Simulation summary

Q: What does detailed balance with unit sticking on rev-vdW-DF2 give for CH3NH2 adsorbed on Al/Cu-terminated η2-CuAl(001) (axes b < c < a) (remark: this method missed its lab check on binding energies)?
A: The log10 k_des (s⁻¹) at 200 °C is 3.1, the log10 k_des (s⁻¹) at 300 °C is 5.4 and the log10 k_des (s⁻¹) at 400 °C is 7.0.

Task: estimate the detailed balance with unit sticking on rev-vdW-DF2 result for Al(dmap)Cl2 adsorbed on Al/Cu-terminated θ-CuAl2(101) (dmap: 1-dimethylamino-2-propoxide) (remark: this method missed its lab check on binding energies).
Answer: log10 k_des (s⁻¹) at 200 °C 0.8, log10 k_des (s⁻¹) at 300 °C 3.7 and log10 k_des (s⁻¹) at 400 °C 5.7

Task: estimate the detailed balance with unit sticking on r2SCAN+rVV10//rev-vdW-DF2 result for cyclo[CH2CH2CH2CH2CH2CH2] adsorbed on Rh(100) (remark: the same calculation in rev-vdW-DF2 missed its lab check on binding energies).
Answer: log10 k_des (s⁻¹) at 200 °C 5.3, log10 k_des (s⁻¹) at 300 °C 7.0 and log10 k_des (s⁻¹) at 400 °C 8.2

Task: estimate the detailed balance with unit sticking on rev-vdW-DF2 result for Al(N(CH3)2)3 on the Al termination of NiAl(100) (remark: this method missed its lab check on binding energies).
Answer: log10 k_des (s⁻¹) at 200 °C -16.4, log10 k_des (s⁻¹) at 300 °C -10.2 and log10 k_des (s⁻¹) at 400 °C -5.9